Simulation summary

AgRb5PoO2 (#123) was studied in r2SCAN+rVV10, where its CBM effective mass equals 0.75 m₀.
Ca3Ga2Ge3O12 (Ia-3d) was studied in r²SCAN, where its CBM effective mass equals 0.36 m₀.
CrP3O9 (P-6c2) was studied in r2SCAN+U, where its CBM effective mass equals 31.00 m₀.
C17H20AlNS (#2) was studied in r2SCAN+rVV10, where its CBM effective mass equals 8.30 m₀.
Within r2SCAN+rVV10, C13H18F3NO4 (P21) is found to have a CBM effective mass of 12.00 m₀.
V2UAg2Se6 (#12) was studied in r²SCAN, where its CBM effective mass equals 2.10 m₀.
MnLiP (#129) was studied in r²SCAN, where its CBM effective mass equals 2.20 m₀.
In2Se2S (#12) was studied in r2SCAN+rVV10, where its CBM effective mass equals 0.17 m₀.
CdRb2Br2Cl2 (#139) was studied in r2SCAN+rVV10, where its CBM effective mass equals 0.47 m₀.
Within r²SCAN, Ca3NCl3 (#11) is found to have a CBM effective mass of 0.74 m₀.
Within r²SCAN, K2NiF4-type SnSr2O4 (#139) is found to have a CBM effective mass of 0.38 m₀.
Within r²SCAN, AmCs2F8 (#139) is found to have a CBM effective mass of 24.00 m₀.